Compound  Space group  Theory  Result
Ba2MgAu4Ge3  P-4m2  r²SCAN  N(EF) including spin-orbit coupling 0.37 per eV per atom
Ti7Sn4  R-3m  r²SCAN  N(EF) including spin-orbit coupling 0.54 per eV per atom
LaYNi4Sn2  P-6m2  r²SCAN  N(EF) including spin-orbit coupling 0.69 per eV per atom
full-Heusler Li2CaSn  -  r²SCAN  N(EF) including spin-orbit coupling 0.03 per eV per atom
ScIn2Sn  P4/mmm  r²SCAN  N(EF) including spin-orbit coupling 0.45 per eV per atom
Pd5Sb  Cmmm  r²SCAN  N(EF) including spin-orbit coupling 0.54 per eV per atom
La2Ir2CuSi3  Amm2  r²SCAN  N(EF) including spin-orbit coupling 0.46 per eV per atom; atomization energy per atom with SOC 5.74 eV/atom
Mg2NiSn  P63/mmc  r²SCAN  N(EF) including spin-orbit coupling 0.28 per eV per atom